{"compound": "otherwise H-covered Si(110)", "system": "reaction SbH3(g) → SbH2* + H* (dissociative adsorption) at two bonded surface atoms (bare Si and bare Si), 1.25 nm² cell", "method": "r2SCAN+rVV10", "r(Sb-Si), bond formed, in the product geometry [Å]": 2.62, "r(H-Si), bond formed, in the product geometry [Å]": 1.49}
{"compound": "clean (001) surface of silicon with 2×1 periodicity", "system": "reaction SbH3(g) → SbH2* + H* (dissociative adsorption; SbH2 goes to the Si atom and H to the Ge atom) at the two atoms of one dimer (bare Si and bare Ge), 2.36 nm² surface cell", "method": "r2SCAN+rVV10", "r(Sb-Si), bond formed, in the product geometry [Å]": 2.60, "r(H-Ge), bond formed, in the product geometry [Å]": 1.53}